First-principles data

[HSE06 on r2SCAN geometries] amorphous InGaZnO4 of low density (5.24 g/cm³), O atom (bonded to 2 In, 1 Ga and 1 Zn; 3.77 Å from the defect) at interstitial H (charge -1; as H on metal; nearest metals Zn at 1.8 Å, In at 1.9 Å, Zn at 2.7 Å, Ga at 2.7 Å and In at 2.8 Å) (remark: such values missed their lab check; a learned potential made the glass; usually not the lowest form at this charge; includes a lasting rearrangement of the glass): NQCC C_Q for ¹⁷O = -2.35 MHz